[transition-state theory on rev-vdW-DF2//r²SCAN+rVV10] α-cristobalite SiO2(101) with 4.9 single silanols per nm², etch step (*O)2SiF2 + CF4(g) → (*O)SiF3 + *OCF3 (CF4 breaking the Si-O back bond; once the site has reacted with 1 HF), 1.63 nm² cell (remark: r2SCAN+rVV10 missed its lab check on barriers): log10 of the rate of crossing the barrier in s⁻¹ (from the gas at 1 Torr, per free site, 25 °C) = -48.0, log10 of the rate of crossing the barrier in s⁻¹ (from the gas at 1 Torr, per free site, 250 °C) = -26.8, log10 of the rate of crossing the barrier in s⁻¹ (from the gas at 1 Torr, per free site, 600 °C) = -15.4, log10 of the rate constant of crossing the barrier in s⁻¹ (from the adsorbed state, 25 °C) = -40.4, log10 of the rate constant of crossing the barrier in s⁻¹ (from the adsorbed state, 250 °C) = -18.4